Calculated properties

[HSE06] Ta4CN [No. 12], N_i^×, calculated in a cell of 36 atoms: D(E) averaged from about 0.4 eV below to about 0.4 eV above E_F = 0.294 states/eV per atom
[PBEsol] SnGe4 [No. 8], Bi_Sn (site 1 of 2), 1-in-6 replacement: D(E) averaged from about 0.4 eV below to about 0.4 eV above E_F = 0.174 states/eV per atom
[HISS] SrMg8Ir4 [No. 139], B_i^×, calculated in a cell of 52 atoms (remark: doubtful: the cells may differ in a second way, such as a distortion that only some of them made, so their differences needn't come from the stated change): D(E) averaged from about 0.4 eV below to about 0.4 eV above E_F = 0.353 states/eV per atom
[MS2] ScPtSn [P-62m]: D(E) averaged from about 0.4 eV below to about 0.4 eV above E_F = 0.312 states/eV per atom
[r2SCAN] Y2MnNi4P3 [No. 115]: D(E) averaged from about 0.4 eV below to about 0.4 eV above E_F = 0.550 states/eV per atom, spin polarization P close to the Fermi level = -0.33 %, largest single-site spin moment (m_max) = 3.608 Bohr magnetons
[MS-PBEl] Mg2AuAg [No. 123], N_i^×, calculated in a cell of 32 atoms: D(E) averaged from about 0.4 eV below to about 0.4 eV above E_F = 0.284 states/eV per atom
[r2SCAN] NaBa3Ru2O9 [P-3m1], Cs substituting for Ba (site 1 of 2), 1 in 6: D(E) averaged from about 0.4 eV below to about 0.4 eV above E_F = 0.605 states/eV per atom
[PBEsol] Y2Co5Ni5 [No. 47], Pt_Ni (next to 4 Co and 4 Ni), 1-in-10 replacement: D(E) averaged from about 0.4 eV below to about 0.4 eV above E_F = 1.239 states/eV per atom, spin polarization P close to the Fermi level = -51.59 %, total magnetic moment per cell = 16.83 Bohr magnetons, largest single-site spin moment (m_max) = 1.521 Bohr magnetons
[HSE06] Ba2Mg17 [No. 166]: D(E) averaged from about 0.4 eV below to about 0.4 eV above E_F = 0.457 states/eV per atom
[HSE06] Sc3SiC [No. 221], V_C^×, calculated in a cell of 35 atoms: D(E) averaged from about 0.4 eV below to about 0.4 eV above E_F = 0.509 states/eV per atom
[r2SCAN] HfZr2W3N6 [No. 143]: D(E) averaged from about 0.4 eV below to about 0.4 eV above E_F = 0.160 states/eV per atom, formation energy referenced to the P-6 phases of HfWN2 and ZrWN2 = -0.333 meV atom⁻¹
[r2SCAN] TiCr2 [No. 227], Sn_Ti, 1-in-8 replacement: D(E) averaged from about 0.4 eV below to about 0.4 eV above E_F = 0.654 states/eV per atom
[r2SCAN] Ba2MgAu4Si3 [No. 115]: D(E) averaged from about 0.4 eV below to about 0.4 eV above E_F = 0.395 states/eV per atom
[r2SCAN+SOC] TaNb2WC3 [No. 160], V_Ta^×, calculated in a cell of 28 atoms: D(E) averaged from about 0.4 eV below to about 0.4 eV above E_F = 0.413 states/eV per atom
[vdW-DF-C09] SrCaLaFe3O9 [No. 156]: D(E) averaged from about 0.4 eV below to about 0.4 eV above E_F = 0.326 states/eV per atom, spin polarization P close to the Fermi level = -49.13 %, largest single-site spin moment (m_max) = 2.708 Bohr magnetons
[PBEsol] Ag3Cu2Al3 [No. 156], Al_Cu^× (next to 3 Al and 9 Cu), calculated in a cell of 32 atoms: D(E) averaged from about 0.4 eV below to about 0.4 eV above E_F = 0.319 states/eV per atom
[HSE12] La13Zn2 [No. 2], Au_Zn, 1-in-4 replacement: D(E) averaged from about 0.4 eV below to about 0.4 eV above E_F = 0.994 states/eV per atom
[HSE06] TiPd2Zn [No. 139], Cd_Zn, 20% Cd doping (remark: doubtful: the average over energy may be far from the value at the Fermi level itself, and can even change the other way): D(E) averaged from about 0.4 eV below to about 0.4 eV above E_F = 0.428 states/eV per atom
[HSE06] Sr3CaAl8 [P3m1]: D(E) averaged from about 0.4 eV below to about 0.4 eV above E_F = 0.408 states/eV per atom
[r2SCAN] AgCu2Al4 [No. 166]: D(E) averaged from about 0.4 eV below to about 0.4 eV above E_F = 0.274 states/eV per atom
[PBEsol] Ba3SnN [Pm-3m], neutral N vacancy, 40-atom cell (remark: doubtful): D(E) averaged from about 0.4 eV below to about 0.4 eV above E_F = 0.905 states/eV per atom
[WC] ruthenium monosulfide (RuS), 2D slab: D(E) averaged from about 0.4 eV below to about 0.4 eV above E_F = 0.315 states/eV per atom
[BEEF-vdW] ZrFe [Pm-3m]: D(E) averaged from about 0.4 eV below to about 0.4 eV above E_F = 0.692 states/eV per atom
[HSE06] Pd5Se2 [No. 2]: D(E) averaged from about 0.4 eV below to about 0.4 eV above E_F = 0.414 states/eV per atom